DFT results

ωB97M-V//ωB97X-D3(BJ) predicts that gaseous SbCl2(NiPr2) (name: dichloro(diisopropylamido)antimony) (remark: not checked against measurements; the ion is at best metastable) has an adiabatic ionization energy of 7.77 eV.

ωB97M-V//ωB97X-D3(BJ) predicts that gaseous Pt(vtms)(CO) (name: carbonyl(vinyltrimethylsilane)platinum) (remark: not checked against measurements) has an adiabatic ionization energy of 7.79 eV.

r2SCAN-D4//ωB97X-D3(BJ) gives gaseous GeCl2(NMe2) (name: dichloro(dimethylamido)germanium) (remark: not checked against measurements; the ion is at best metastable) an adiabatic ionization energy of 7.50 eV.

ωB97M-V//ωB97X-D3(BJ) predicts that gaseous Sc(OH)(OEt) (name: ethoxo(hydroxo)scandium) (remark: not checked against measurements) has an adiabatic ionization energy of 5.75 eV.